Simulation summary

lutetium scandium indium nitride LuScIn2N4 [R-3m] / PBEsol / elastic constant C13 99.49 GPa / elastic constant C33 341.4 GPa / elastic constant C44 81.02 GPa / Poisson's ratio (Hill average) 0.269 / longitudinal speed of sound in a polycrystal 6.204 km/s / transverse speed of sound in a polycrystal 3.489 km/s
SnGe7C4 [P3m1], +1% strain along [11-20], no Poisson relaxation / LAK / density of states within about 0.4 eV of the Fermi level 0.125 states/eV per atom
BeHg7SSe7 [P3m1] / PET-MAD-S 1.6+D3(BJ) (machine-learned potential) / lowest optical phonon at the zone centre (negative if imaginary) 13.25 cm⁻¹
PtSi [P4/nmm] / HSE06 / lowest optical phonon at the zone centre (negative if imaginary) 109.4 cm⁻¹
intermetallic MoPt [P2_1/m] / SCAN (remark: doubtful) / mean Fermi velocity 4.414 10⁵ m/s
Si3P4 [P6_3/m] / PET-OMat-S (machine-learned potential) / lowest optical phonon at the zone centre (negative if imaginary) -113.5 cm⁻¹
SrScF5 [P-1] / PBEsol / volume 15.1 Å³/atom
AlInGa2As3Sb [Amm2] / LDA / highest zone-centre vibration of the computed cell 329.8 cm⁻¹